Ba<sub>4</sub>IrRh<sub>3</sub>Sb<sub>4</sub>F<sub>4</sub> (#121) / r2SCAN meta-GGA / mass per unit volume 7.328 g/cm3 / mean distance to the closest neighbouring atom 2.626 Å / a-axis lattice constant 6.250 Å / unit cell dimension c 18.72 Å / mean bond length at the Rh site for 4-fold coordination 2.602 Å / mean bond length at the Ir site for 4-fold coordination 2.612 Å
LaPdMnGe2 (I-4m2) / PBEsol+DMFT / theoretical bandgap 0.00 eV